Q: What does r²SCAN give for monoclinic NbNiPZr (space group #11)?
A: The volume is 15.5 Å³ per atom.

Q: What does r²SCAN give for rhombohedral AgAlZn2 (space group #166)?
A: The permittivity at 633 nm (ε1) is -31 and the permittivity at 633 nm (ε2) is 27.

Task: estimate the r²SCAN result for orthorhombic Au5InPd6 (space group #71).
Answer: calculated band gap with spin-orbit coupling 0.00 eV

Q: What does r²SCAN+rVV10 give for triclinic C19H16N2OS (space group #1)?
A: The electron mass (along a) is 1.5 m_e and the electron mass (normal to the ac plane) is 21 m_e.

Q: What does r²SCAN give for orthorhombic Fe2PdSc6 (space group #71)?
A: The mean Bader basin volume (Sc) is 14.9 Å³, the mean Bader basin volume (Fe) is 25.9 Å³ and the mean Bader basin volume (Pd) is 36.3 Å³.

Task: estimate the r²SCAN result for orthorhombic FeGe8Y4 (space group #25).
Answer: nearest neighbours (Fe–Ge) 2.32 Å, nearest neighbours (Ge–Ge) 2.55 Å and nearest neighbours (Y–Ge) 2.96 Å

Task: estimate the r²SCAN+rVV10 shifted to the HSE06 gap result for monoclinic Ba2CePaS6 (space group #14).
Answer: refractive index at 589 nm (nearly perpendicular to the bc plane) 2.22, refractive index at 589 nm (at 4° from c) 2.22 and refractive index at 589 nm (along b) 2.23

Task: estimate the r²SCAN+rVV10 result for orthorhombic CeNpSSe2 (space group #63).
Answer: formation energy -2.12 eV per atom

Q: What does r²SCAN+rVV10 give for Li2PuCl8 (space group C2/m)?
A: The magnetisation is 0.15 T.

Q: What does r²SCAN+rVV10 give for orthorhombic Ag2Br3Fr (space group #63)?
A: The electrons per atom (filled shells, Ag 4d) is 9.9, the band centre from the valence band top (filled shells, Ag 4d) is -2.39 eV, the electrons per atom (filled shells, Br 4p) is 5.6 and the band centre from the valence band top (filled shells, Br 4p) is -2.02 eV.

Q: What does r²SCAN give for rhombohedral AuBa3Pd8 (space group #160)?
A: The colour CIELAB (L*) is 75, the colour CIELAB (a*) is -1, the colour CIELAB (b*) is 1 and the colour CIELAB (C*) is 1.

Q: What does r²SCAN give for rhombohedral CaMg2O6Te (space group #146)?
A: The elastic constant (C11) is 246 GPa, the elastic constant (C12) is 101 GPa, the elastic constant (C13) is 74.8 GPa, the elastic constant (C33) is 223 GPa, the elastic constant (C44) is 70.1 GPa and the elastic constant (C14) is 6.0 GPa.

Q: What does r²SCAN give for Cr5Fe (space group Cmmm)?
A: The interband ε2 (0.5 eV) is 7.6, the interband ε2 (0.75 eV) is 12, the interband ε2 (1 eV) is 18, the interband ε2 (1.25 eV) is 26, the interband ε2 (1.5 eV) is 27 and the interband ε2 (2 eV) is 34.

Task: estimate the r²SCAN result for tetragonal In3Rh4Ta (space group #123).
Answer: reflectance (450 nm) 47 %, reflectance (550 nm) 50 %, reflectance (633 nm) 52 % and reflectance (650 nm) 52 %

Q: What does r²SCAN give for Cs5Rb3F8 (space group R-3m)?
A: The distance to the next valence band is 0.00 eV.

Q: What does r²SCAN+rVV10 give for monoclinic MoTa2Te6 (space group #12)?
A: The elastic constant (C44) is 27.3 GPa, the elastic constant (C55) is 26.1 GPa, the elastic constant (C66) is 21.8 GPa, the elastic constant (C15) is 13.9 GPa, the elastic constant (C25) is 2.1 GPa and the elastic constant (C35) is 22.9 GPa.

Task: estimate the r²SCAN+rVV10 result for tetragonal Bi2Ca2OSr2 (space group #139).
Answer: electrons per atom (filled shells, Bi 6s) 1.8, band centre from the valence band top (filled shells, Bi 6s) -9.97 eV, electrons per atom (filled shells, Bi 6p) 5.0, band centre from the valence band top (filled shells, Bi 6p) -1.38 eV, electrons per atom (filled shells, O 2p) 5.4 and band centre from the valence band top (filled shells, O 2p) -3.60 eV

Task: estimate the r²SCAN+rVV10 result for trigonal Cl3CsHg (space group #145).
Answer: calculated least direct gap 1.75 eV and calculated band gap with spin-orbit coupling 1.47 eV

Task: estimate the r²SCAN+rVV10 result for triclinic C13H13CuKN2O3S (space group #2).
Answer: mean Bader charge (K) 0.89 e, mean Bader charge (Cu) 1.14 e, mean Bader charge (C) 0.29 e, mean Bader charge (O) -1.24 e, mean Bader charge (N) -1.35 e and mean Bader charge (H) 0.04 e

Q: What does r²SCAN+rVV10 give for triclinic C22H24Cd2N10O12S2 (space group #2)?
A: The formation energy is -0.17 eV per atom.

Q: What does r²SCAN give for Cs2K2RuO4 (space group C2/m)?
A: The field gradient Vzz (Cs) is 15.0 ×10²¹ V/m², the field gradient's asymmetry (Cs) is 0.51, the quadrupole coupling size (Cs) is 1.24 MHz, the highest NQR line (Cs) is 0.259 MHz, the field gradient Vzz (K) is 4.02 ×10²¹ V/m² and the field gradient's asymmetry (K) is 0.56.

Q: What does r²SCAN give for triclinic H2LaNpO6 (space group #2)?
A: The mean Bader basin volume (La) is 19.4 Å³, the mean Bader basin volume (Np) is 13.5 Å³, the mean Bader basin volume (O) is 15.9 Å³ and the mean Bader basin volume (H) is 2.2 Å³.

Task: estimate the r²SCAN result for tetragonal Al2CuSe4 (space group #121).
Answer: unscreened plasma energy of free electrons 2.53 eV, least unscreened plasma energy over polarisations 1.32 eV, lowest plasmon 1.26 eV, width of clear window above plasmon 0.00 eV, sunlight absorbed by an opaque piece 75 % and daylight through a 10 nm film 90 %

Task: estimate the r²SCAN result for rhombohedral Rh8ScY3 (space group #160).
Answer: width of hyperbolic range 0.00 eV and mean interband ε2 from 800 to 2500 nm 61

Task: estimate the r²SCAN result for orthorhombic Ir5Rh7 (space group #65).
Answer: mean Bader basin volume (Rh) 13.3 Å³ and mean Bader basin volume (Ir) 14.7 Å³

Task: estimate the r²SCAN result for SrMg2IrGa (space group P4/mmm).
Answer: net magnetic moment 0.05 μB per atom

Task: estimate the r²SCAN+rVV10 result for tetragonal Br5CdCs3 (space group #140).
Answer: energy above hull 12 meV/atom, cohesive energy 2.97 eV/atom and density 4.31 g/cm³

Task: estimate the r²SCAN result for hexagonal C15Fe5Y12 (space group #189).
Answer: mean Bader basin volume (Y) 14.9 Å³, mean Bader basin volume (Fe) 15.2 Å³ and mean Bader basin volume (C) 15.0 Å³

Q: What does r²SCAN+U give for Mn6(PO4)4·H2O (space group Cc)?
A: The energy above hull is 0.0 meV/atom and the density is 3.63 g/cm³.

Task: estimate the r²SCAN+rVV10 result for PdTe4 (space group Pmna).
Answer: reflectance (450 nm) 64 %, reflectance (550 nm) 62 %, reflectance (633 nm) 65 % and reflectance (650 nm) 65 %

Task: estimate the r²SCAN result for orthorhombic GdIr2La2Mg3Pd (space group #38).
Answer: calculated band gap 0.00 eV

Task: estimate the r²SCAN result for tetragonal AgCa2Cu2 (space group #127).
Answer: plasma frequency 4.63 eV, rms Fermi velocity 6.49 ×10⁵ m/s, resistivity times mean free path 16.1 ×10⁻¹⁶ Ω m², lowest plasma frequency 4.61 eV, highest plasma frequency 4.67 eV and resistivity times mean free path along best axis 15.9 ×10⁻¹⁶ Ω m²